With PBEsol+DMFT at 600 K with a fixed double counting, we obtain for cubic Co$_{2}$TaGa (Fm$\bar{3}$m) (double counting: fixed, kelvin: 600) a percentage of magnetic-ion-derived states at the poorer edge of the DMFT gap E$_{g}$, reported as 0 if E$_{g}$ is zero or set by a wide band of 0.0 %.

Calculations on orthorhombic Ca$_{5}$Fe$_{3}$O$_{8}$ (F222) (gap: HSE06, wavelength: 589, thickness: 500) with r²SCAN+U with independent particles and HSE06's gap, at 589 nm yield a refractive index at 589 nm (for photon energies below the direct gap) of 2.01 and a birefringence Δn at 589 nm for a photon energy below the direct gap of 0.015.